{"formula": "rhombohedral Ga₂Zn₂C₃", "sg": "R3m", "xc": "revTPSS", "near-Fermi-level density of states (DOS, window half-width ≈ 0.2 eV) [states/eV per atom]": 0.466}